Calculated properties

Q: What does PET-OMat-S (machine-learned potential) give for Fe(Mn) in cubic MnW2Ti (No. 216) (1 in 8)?
A: The substitution energy is 0.16 eV.

Task: estimate the r2SCAN+D3(BJ) result for monoclinic Ag2TeSO6 (No. 8) (remark: doubtful: the cell and its end members may not have kept one structure).
Answer: enthalpy of mixing ΔH_mix from the C2/m end members AgSO3 and AgTeO3 12.69 meV per atom

Task: estimate the hybrid DFT (HSE06) result for orthorhombic Mg2Ca2SiGe (No. 74).
Answer: mean nearest-neighbour (NN) distance of silicon for a coordination number of 9 3.005 Å

Task: estimate the DFT-PBEsol result for Mg substituting for As in Cu3AsSe4 (I-42m) (1 in 4).
Answer: average DOS within approximately ±0.4 eV of the Fermi level 0.486 states/eV per atom